With PBEsol, we obtain for TaPdNi2 (P4/mmm) a cell volume per atom of 13 Å^3/atom.
With PBEsol, we obtain for CoPd2Zn (P4mm) (+1.5% biaxial strain in the (001) plane) an ε_⊥ (normal to the (001) plane) of -2.465 %.